Computed values

crystal & space group & theory & result \\
\hline
hexagonal Rh₆Sn₃B₂Bi₂ & P-62m & r2SCAN & elastic tensor component C11 237 GPa; elastic tensor component C12 104 GPa; elastic tensor component C13 98.6 GPa; elastic tensor component C33 287 GPa; elastic tensor component C44 46.9 GPa \\
orthorhombic BaCr₂S₃ & Cmcm & r2SCAN & elastic tensor component C44 22.4 GPa; elastic tensor component C55 17.6 GPa; elastic tensor component C66 13.6 GPa \\